## single cobalt adatom on molybdenum (110) subjected to 3% in-plane biaxial compression
transition-state theory on r2SCAN+rVV10 results
remark: not checked against measurements; functionals disagree on its spin
Γ$_{hop}$ per path in the easiest direction at 25 °C: 1.9e+06 s⁻¹
Γ$_{hop}$ per path in the easiest direction at 100 °C: 3.2e+07 s⁻¹
Γ$_{hop}$ per path in the easiest direction at 250 °C: 8.2e+08 s⁻¹
Γ$_{hop}$ per path in the easiest direction at 400 °C: 4.9e+09 s⁻¹